{"formula": "Ca2YTe3", "sg": "P4/nmm, No. 129", "xc": "isotropic Eliashberg theory in PBEsol", "superconducting temperature by isotropic Eliashberg theory [K]": 0.4}
{"formula": "La4As3", "sg": "I-43d, No. 220", "xc": "isotropic Eliashberg theory in PBEsol", "superconducting temperature by isotropic Eliashberg theory [K]": 4.3, "measured": "superconducting temperature = 0.65 K (anti-Th3P4 type)"}
{"formula": "PdP3", "sg": "Im-3, No. 204", "case": "spin-orbit: if heavy", "xc": "isotropic Eliashberg theory in r2SCAN", "superconducting temperature by isotropic Eliashberg theory [K]": 6.3}
{"formula": "Nb8InSb", "sg": "P4/mmm, No. 123", "case": "spin-orbit: if heavy", "xc": "Eliashberg theory (on r2SCAN's linear response, with PBEsol's spin-orbit correction)", "superconducting temperature by isotropic Eliashberg theory [K]": 5.0, "superconducting temperature by anisotropic Eliashberg theory in r2SCAN, with any correction for spin-orbit coupling [K]": 5.1, "electron-phonon coupling λ": 0.73, "logarithmic mean energy of the phonons that couple in r2SCAN, with any correction for spin-orbit coupling [meV]": 15.6, "Sommerfeld coefficient γ in r2SCAN, with any correction for spin-orbit coupling [mJ/(mol K²)]": 38.15, "London penetration depth without defects in r2SCAN, with any correction for spin-orbit coupling [nm]": 88}
{"formula": "Li2PtGe2", "sg": "R-3m, No. 166", "case": "spin-orbit: if heavy", "xc": "Eliashberg theory (on r2SCAN's linear response, with PBEsol's spin-orbit correction)", "superconducting temperature by isotropic Eliashberg theory [K]": 0.4, "superconducting temperature by anisotropic Eliashberg theory in r2SCAN, with any correction for spin-orbit coupling [K]": 0.4, "electron-phonon coupling λ": 0.43, "logarithmic mean energy of the phonons that couple in r2SCAN, with any correction for spin-orbit coupling [meV]": 12.1, "Sommerfeld coefficient γ in r2SCAN, with any correction for spin-orbit coupling [mJ/(mol K²)]": 4.18, "London penetration depth without defects in r2SCAN, with any correction for spin-orbit coupling [nm]": 56}
{"formula": "Sc3O2N", "sg": "P-3m1, No. 164", "xc": "isotropic Eliashberg theory in r2SCAN", "superconducting temperature by isotropic Eliashberg theory [K]": 5.7}
{"formula": "Y3InN2", "sg": "P63/mmc", "xc": "isotropic Eliashberg theory in r2SCAN", "superconducting temperature by isotropic Eliashberg theory [K]": 1.3}
{"formula": "Nb2B2C", "sg": "R-3m", "xc": "isotropic Eliashberg theory in PBEsol", "superconducting temperature by isotropic Eliashberg theory [K]": 12.2}
{"formula": "YPt2B2C", "sg": "I4/mmm, No. 139", "xc": "isotropic Eliashberg theory in r2SCAN", "superconducting temperature by isotropic Eliashberg theory [K]": 19.5, "measured": "superconducting temperature = 10 K (LuNi2B2C type)"}
{"formula": "Zr7N8", "sg": "Fm-3m, No. 225", "case": "spin-orbit: if heavy", "xc": "isotropic Eliashberg theory in r2SCAN", "superconducting temperature by isotropic Eliashberg theory [K]": 3.5}
{"formula": "HfTe", "sg": "P4/nmm, No. 129", "case": "spin-orbit: if heavy", "xc": "Eliashberg theory (on r2SCAN's linear response, with PBEsol's spin-orbit correction)", "superconducting temperature by isotropic Eliashberg theory [K]": 0.4, "superconducting temperature by anisotropic Eliashberg theory in r2SCAN, with any correction for spin-orbit coupling [K]": 0.7, "electron-phonon coupling λ": 0.46, "logarithmic mean energy of the phonons that couple in r2SCAN, with any correction for spin-orbit coupling [meV]": 9.7, "Sommerfeld coefficient γ in r2SCAN, with any correction for spin-orbit coupling [mJ/(mol K²)]": 3.78, "London penetration depth without defects in r2SCAN, with any correction for spin-orbit coupling [nm]": 119}